Computed values

Formula	System	Functional	Remark	Result
GeSe (amorphous)	reaction Ge-Ge + HF → Ge-F + H-Ge of one molecule with one Ge-Ge bond, at one 2.5 Å bond picked for a low product, with the attacked Ge bonded to 3 Se and 1 Ge, and the leaving Ge to 4 Ge at angles of 82°, 107° and 112° to the bond	rev-vdW-DF2 on r2SCAN+rVV10 geometries	the same calculation in r2SCAN+rVV10 missed its lab check on reaction energies; a learned potential made the glass	reaction energy relative to the gas-phase molecule and the pristine glass (negative = exothermic) 0.03 eV
the reaction cyclo[CH2CH2CH2CH2CH2CH2CHCH]* → cyclo[CH2CH2CH2CHCH2CH2CHCH]* + H* on Rh(100)	-	RPBE//rev-vdW-DF2	not checked against measurements	reaction energy with each species adsorbed separately 0.81 eV
(111)-oriented germanium in which every top surface atom carries one H atom	etch step (*Ge)3GeH + Br2(g) → (*Ge)3GeBr + HBr(g) (Br2 replacing H), lateral cell size: 1.25 nm²	r2SCAN+rVV10	not checked against measurements	energy of reaction for infinitely separated reactants and products -2.00 eV
AlI$_3$* + CuCl* → AlClI$_3$* + Cu* reaction on the θ phase of CuAl$_2$, (101) surface, Al/Cu-terminated	-	rev-vdW-DF2	this method puts whole depositions too far uphill	reaction energy with each species adsorbed separately 0.47 eV
reaction Rh(PF3)* → Rh* + PF3* on Al/Rh-terminated RhAl(110) precovered with 11.9 Al per nm²	periodic surface cell of 1.01 square nanometres	optB88-vdW//rev-vdW-DF2	this method puts whole depositions too far uphill	reaction energy with each species adsorbed separately 0.44 eV
reaction tmeda* → CH$_3$N(CH$_3$)CH$_2$CHN(CH$_3$)CH$_3$* + H* on Co/Si-terminated CoSi$_2$(110)	tmeda: tetramethylethylenediamine	r2SCAN+rVV10//rev-vdW-DF2	not checked against measurements	reaction energy with each species adsorbed separately -0.51 eV
the reaction CHOH* → COH* + H* on Al/Ru-terminated RuAl(110)	-	RPBE//rev-vdW-DF2	not checked against measurements	reaction energy with each species adsorbed separately -0.79 eV
dissociation of adsorbed SiH$_3$Cl into adsorbed SiH$_3$ and Cl on F-covered, Si-terminated tetragonal MoSi$_2$(112) (16.9 F nm⁻²)	periodic surface cell of 1.24 square nanometres	rev-vdW-DF2	not checked against measurements; the surface itself rearranges; the layer rearranges into a higher form than its reference, and a lower one may exist; the layer has a lower arrangement that the search missed; may include a further rebuilding of the surface	reaction energy with each species adsorbed separately 1.35 eV
the reaction SiI3OCH(CH2N(CH3)2)(CH3)* → dmap* + SiI3* on Ni/Si-terminated NiSi(010) (axes b < a < c)	dmap: 1-dimethylamino-2-propoxide	r2SCAN+rVV10//rev-vdW-DF2	not checked against measurements; the surface itself rearranges; an adsorbate has partly split	reaction energy with each species adsorbed separately -1.70 eV
the reaction SiHF3* → SiF3* + H* on Pt(111)	-	RPBE//rev-vdW-DF2	not checked against measurements	reaction energy with each species adsorbed separately -1.16 eV
HCOOH* → CHOH* + O* on Ru(0001) with 1.3 nm⁻² of preadsorbed 1,3-cyclohexadiene	1.59 nm² cell, chd: 1,3-cyclohexadiene	RPBE//rev-vdW-DF2	not checked against measurements; an adsorbed state may be short-lived; the search may have missed a lower arrangement of the layer	reaction energy with each species adsorbed separately -0.26 eV
monoclinic ZrO$_2$($\bar{1}$11) bearing 4.5 bridging OH per nm² (hydroxylated)	reaction O-H* + O-Zr(NEt2)3* → (O)2Zr(NEt2)2* + HNEt2 (later ligand exchange; following O-H* + Zr(NEt2)4 → O-Zr(NEt2)3* + HNEt2; the grafted Zr is bonded to two O of the surface), computational cell spanning 1.33 nm^2	rev-vdW-DF2//r2SCAN+rVV10	not checked against measurements; other bonds change too	reaction energy to the separated products 1.06 eV; desorption energy of the gas-phase product 0.47 eV
silicon-rich a-SiN:H ([H] = 13 at.%, cell composition Si$_{52}$N$_{56}$H$_{16}$)	reaction Si-Si + NH3 → Si-NH2 + H-Si of one molecule with one Si-Si bond, at one 2.37 Å bond picked as typical, with the attacked Si bonded to 2 N and 2 Si, and the leaving Si to 1 H, 2 N and 1 Si at angles of 100°, 114° and 119° to the bond	r2SCAN+rVV10	this method missed its lab check on reaction energies; the glass is a bond-switching model; other bonds change too	reaction energy relative to the gas-phase molecule and the pristine glass (negative = exothermic) 0.66 eV
step Al(CH$_3$)$_2$* + ZrI$_4$* → Al(CH$_3$)$_2$I* + ZrI$_3$* on ZrAl$_3$(110) (D0_23 structure, Al-terminated)	-	RPBE//rev-vdW-DF2	this method puts whole depositions too far uphill	reaction energy with each species adsorbed separately 0.20 eV
Al(C$_2$H$_5$)$_2$F* → Al(C$_2$H$_5$)F* + C$_2$H$_5$* on Al-terminated NiAl(100)	-	r2SCAN+rVV10//rev-vdW-DF2	this method puts whole depositions too far uphill	reaction energy with each species adsorbed separately -0.48 eV
fluorinated TiO$_2$(101) (anatase) bearing 5.2 terminal F/nm² and 5.2 bridging F/nm²	etch step *TiF + *O + HF(g) + H2O(g) → *TiF-F + *O-H + H2O(g), where F is shared with Ti (HF splitting its H-F bond over TiF and O, with H2O as the proton's relay), at a site with one Ti that starts bonded to O at 1.86, O at 1.93, O at 1.93, O at 1.96, O at 2.00 and F at 1.98 Å, 1.16 nm² cell	HSE06-D3(BJ)//r2SCAN+rVV10	not checked against measurements; the product is barely a minimum	reaction energy from separated reactants to adsorbed products -0.01 eV; desorption energy of the gas-phase product 0.70 eV
the reaction CHCCHCHCCH2C* + O* → CCH2CCHCHCC* + OH* on Ir(100)	-	r2SCAN+rVV10//rev-vdW-DF2	not checked against measurements	reaction energy with each species adsorbed separately 0.17 eV
cleavage of SiH$_2$I$_2$* into SiHI$_2$* and H* on CsCl-structured RuSi(110) with Ru/Si termination and 5.1 preadsorbed I per nm²	periodic surface cell of 0.97 square nanometres	optB88-vdW//rev-vdW-DF2	not checked against measurements; the layer rearranges into a higher form than its reference, and a lower one may exist	reaction energy with each species adsorbed separately 0.12 eV
decomposition of SiH$_4$* to SiH$_3$* + H* over Co/Si-terminated CoSi(100) in the presence of coadsorbed PF$_3$ (4.3 nm⁻²)	periodic surface cell of 1.17 square nanometres	r2SCAN+rVV10//rev-vdW-DF2	not checked against measurements; the slab's lower magnetic state isn't used	reaction energy with each species adsorbed separately -0.27 eV
CHNH$_2$* → NH$_2$* + CH* on Si-terminated Mo$_5$Si$_3$(110)	-	RPBE//rev-vdW-DF2	not checked against measurements	reaction energy with each species adsorbed separately -0.99 eV
In$_2$O$_3$ (amorphous)	reaction In-O + CH3OH → In-OCH3 + H-O of one molecule with one In-O bond, mean from a sample of 3 typical bonds	r2SCAN on r2SCAN+rVV10 geometries	the same calculation in r2SCAN+rVV10 missed its lab check on reaction energies; a learned potential made the glass; the search is unsure in glasses with a metal; many such bonds gave no path; at some sites the attacked bond doesn't fully break; at some sites it includes a lasting rearrangement of the glass	reaction energy relative to the gas-phase molecule and the pristine glass (negative = exothermic) 3.58 eV
bare Ta(110)	reaction MoOCl4 → MoOCl3* + Cl* (dissociative adsorption), 1.23 nm² cell	RPBE//r2SCAN+rVV10	not checked against measurements; other bonds change too	product energy referenced to the separated reactants -6.05 eV
Cu(111) surface, no adsorbates or surface termination groups	reaction Co(C5H5)(CO)* → Co(C5H5)* + CO* (further dissociation; following CoCp(CO)2 → Co(C5H5)(CO)* + CO*; the grafted Co is bonded to three Cu of the surface), 0.88 nm² simulation cell	r2SCAN+rVV10	not checked against measurements	reaction energy 0.61 eV; best-site reaction energy to the product, among the sites sampled 0.55 eV
the reaction Al(CH3CH(CH2)CH3)3I* → Al(CH3CH(CH2)CH3)2I* + CH3CH(CH2)CH3* on Al/Cu-terminated η2-CuAl(001) (axes b < c < a)	-	RPBE//rev-vdW-DF2	this method puts whole depositions too far uphill	reaction energy with each species adsorbed separately -0.60 eV
Si$_{0.5}$Ge$_{0.5}$(100)-(2×1) slab with every dimer atom bonded to a single H	etch step H(g) → H (on its neighbour Si), with the surface's Ge-Si parted (the first reaction of H• near the Ge-Si back bond of (*Si)2(*SiH)GeH), near the site: one Si atom starts bonded to Si at 2.35, Ge at 2.38, Ge at 2.40, Ge at 2.41 Å, 1.22 nm² cell	rev-vdW-DF2//r2SCAN+rVV10	not checked against measurements; one random arrangement of the alloy	energy of reaction, separated reactants to product -1.34 eV
Mo(110) surface, no adsorbates or surface termination groups	reaction RuCp2 → Ru(C5H5)* + C5H5* (dissociative adsorption), 1.12 nm² simulation cell	rev-vdW-DF2//r2SCAN+rVV10	not checked against measurements	best-site reaction energy, separated reactants to product (best of the sites found) -4.10 eV
C-O bond scission in adsorbed CO to give C* + O* on Si/Ti-terminated Ti$_5$Si$_3$(0001)	-	rev-vdW-DF2	not checked against measurements; the program warned about an electronic state; an adsorbed atom has sunk below the surface	reaction energy with each species adsorbed separately -5.06 eV
the reaction Hf(N(CH3)2)4* → Hf(N(CH3)2)3* + N(CH3)2* on Si-terminated HfSi(210) (axes b < c < a)	-	rev-vdW-DF2	this method puts whole depositions too far uphill	reaction energy with each species adsorbed separately -0.46 eV
amorphous GeS2	reaction S-S + HCl → S-Cl + H-S of one molecule with one S-S bond, at one 2.05 Å bond picked for a low transition state, with the attacked S bonded to 1 S and 1 Ge, and the leaving S to 1 S and 1 Ge at an angle of 100° to the bond	PBE0-D3(BJ) on r2SCAN+rVV10 geometries	the same calculation in r2SCAN+rVV10 missed its lab check on reaction energies; a learned potential made the glass; the attacked bond doesn't fully break	reaction energy relative to the gas-phase molecule and the pristine glass (negative = exothermic) 1.03 eV
β-Si3N4(0001) with 6.0 NH2 and 6.0 NH per nm²	etch step (*N)2(*NH)Si(NH2) + HF(g) + HF(g) → (*N)(*NH)SiF(NH2) + *NH + HF(g) (HF breaking the Si-N back bond (to *N), with a second HF as the proton's relay), 1.50 nm² cell	ωB97M-V//r2SCAN+rVV10 with a CCSD(T) cluster correction	not checked against measurements	reaction energy at infinite separation of both reactants and products 0.68 eV; reaction energy from the separated reactants to the adsorbed products, before desorption 0.38 eV
clean bixbyite Y$_2$O$_3$(111)	ligand transfer O* + COF2 → O-COF* + F*, which hands F to a top Y atom (originally bonded to 5 O), in-plane supercell area: 1.94 nm2	ωB97M-V//r2SCAN+rVV10	not checked against measurements; a halogen has also taken the site of a surface O; the ligand ends on another atom	minimum ΔE$_{rxn}$ over the sites sampled (separated reactants → product) -4.28 eV
hydroxylated hexagonal La2O3(0001), with 10.0 OH per nm²	reaction O-H* + O-TiCl3* → (O)2TiCl2* + HCl (later ligand exchange; following O-H* + TiCl4 → O-TiCl3* + HCl; the grafted Ti is bonded to one O and two OH of the surface), 1.20 nm² cell	r2SCAN+rVV10	not checked against measurements	reaction energy to the separated products 1.53 eV